With MACE-MPA-0 (machine-learned potential), we obtain for Pt2GeSi (Pmc21) a B0 of 166 GPa.
Calculations on Sn₂SeS (P2₁/c) (2/2 superlattice) with rev-vdW-DF2 yield a calculated density of 5.558 g cm⁻³, an average nearest-neighbour interatomic distance of 2.694 Å, an a-axis length of 8.239 Å, a lattice parameter b of 4.371 Å, a cell parameter along the c axis of 11.56 Å and a lattice angle β of the conventional cell of 90.05 °.
With PBE, we obtain for TaWSe₂S₂ (P6̄m2) (2/2 superlattice) (remark: doubtful) a density of states N(E) averaged over approximately EF ± 0.4 eV of 0.380 states/eV per atom.
With PET-MAD-S 1.6 (machine-learned potential), we obtain for HfTiBC (Pmc2₁) (1/1 superlattice) an average volume per atom of 11.0 A^3/atom.